Simulation summary

Pt<sub>9</sub>FeW<sub>2</sub> (P4/mmm, No. 123) | HISS | density of states within about 0.4 eV of the Fermi level 0.459 states/eV per atom | spin polarisation near the Fermi level -74.88 % | largest spin moment on one atom 3.680 μB